Within GW (G0W0@r²SCAN), Ba2SrCaTe4 in P2/m is found to have a theoretical smallest valence-to-conduction band separation at the same k-point of 2.99 eV, a Z factor at the valence band edge of 0.79, a renormalisation factor Z at the conduction-band minimum of 0.81, a theoretical Eg (with SOC) of 2.72 eV and a theoretical direct gap Eg,dir with spin-orbit coupling included of 2.74 eV. Within r²SCAN+rVV10, CeGdH2Br4 in P-6m2 is found to have a theoretical smallest valence-to-conduction band separation at the same k-point of 0.82 eV. Within HSE, monoclinic Sr3P2F in C2/c is found to have a theoretical smallest valence-to-conduction band separation at the same k-point of 2.22 eV and a theoretical Eg (with SOC) of 2.08 eV. monoclinic CaLaFeTaO6 in Pc was studied in HSE, where its theoretical smallest valence-to-conduction band separation at the same k-point equals 3.18 eV and its theoretical Eg (with SOC) equals 3.01 eV.